Calculated properties

## TiN in Fm-3m, adsorbed atomic C on the (100) surface, unreconstructed, with the step along [010], on the vicinal (501) surface with terraces 10.5 Å wide, one C per 8.4 Å of step, with C in the terrace's middle, bonded to 1 N of the terrace and 1 Ti of the terrace
GGA-PBEsol results
z − z(unrelaxed terrace): 1.12 angstrom
nearest C–N separation: 1.32 angstrom

## Al in Fm-3m, cubic, adsorbed atomic N on the (111) surface, unreconstructed stepped (332) surface, 13.1 Å wide terraces, close-packed B steps with triangular microfacets, N adsorbed in fcc hollows at the terrace center every 8.5 Å parallel to the step, each bound to 3 terrace Al
GGA-PBEsol results
z − z(unrelaxed terrace): 0.84 angstrom
nearest N–Al separation: 1.84 angstrom

## Cu in Fm-3m, adsorbed atomic Si on the (111) surface, unreconstructed, with the B step (close-packed, with a triangular microfacet), on the vicinal (332) surface with terraces 11.7 Å wide, one Si per 7.6 Å of step, with Si in the terrace's middle, in an fcc hollow, bonded to 3 Cu of the terrace
GGA-PBEsol results
z − z(unrelaxed terrace): 1.65 angstrom
nearest Si–Cu separation: 2.28 angstrom

## Co in Fm-3m, cubic, solute Si on the (111) surface, (332) vicinal, no reconstruction, step B (close-packed, triangular microfacet), 11.3 Å terraces, Si_ad on the terrace (fcc hollow), 1 Si/7.3 Å of step
GGA-PBEsol results
z − z(unrelaxed terrace): 1.69 angstrom
nearest Si–Co separation: 2.24 angstrom

## Ru in P63/mmc, hexagonal, solute W on the (0001) surface, unreconstructed vicinal (01-19) surface, close-packed A-type step (square microfacet), alternating A and B steps, average terrace width 10.5 Å, one W per 8.1 Å of step length, W adatom at an fcc hollow site on the terrace
GGA-PBEsol results
z − z(unrelaxed terrace): 1.68 angstrom
nearest W–Ru separation: 2.33 angstrom

## Rh in Fm-3m, cubic, solute In on the (111) surface, In adsorbed at a threefold hcp site on the terrace, one every 8.0 Å along the step direction, unreconstructed (332) vicinal with 12.3 Å wide terraces and close-packed type-B steps (triangular microfacets)
GGA-PBEsol results
z − z(unrelaxed terrace): 2.14 angstrom
nearest In–Rh separation: 2.70 angstrom